DFT results

- Ag2F (10-10) on top of monoclinic Ga2O3 (100): r2SCAN+rVV10 with HSE06 band edges (remark: this method failed a lab check: a barrier's change between two metals on one substrate) φ_Bn 1.68 eV, φ_Bp 2.49 eV
- Mg (0001)/SnSe monolayer junction: r2SCAN+rVV10 unrelaxed W_sep 0.651 J m-2, vertical distance between the monolayer and the surface 2.83 Å, contact work function 3.89 eV, sheet-induced vacuum level shift 0.107 eV
- Li3Sb (111)/Mg2Sn (111) heterojunction: r2SCAN+rVV10 with HSE06 band edges hole barrier from Li3Sb into Mg2Sn -0.609 eV, electron barrier from Mg2Sn into Li3Sb 0.379 eV
- B1 Ge2 Zr6 (P-62m, no. 189): PBEsol calculated density 7.02 g/cm^3, energy above the lowest-energy combination of other phases 48 meV atom⁻¹, density of states at the Fermi level 0.90 per eV per atom